First-principles data

With one-shot HSE06 on r²SCAN+rVV10 orbitals and geometries, we obtain for a suspended 6-cation-layer-thick TiO2 membrane cut parallel to the (101) plane of anatase (I41/amd) (1 Hf_Ti in a bare 2×1 cell of 39 Å², dopants in the first subsurface cation layer) (remark: not checked against measurements) a solution energy (taking up monoclinic HfO2 and giving off rutile TiO2) of 0.414 eV per Hf.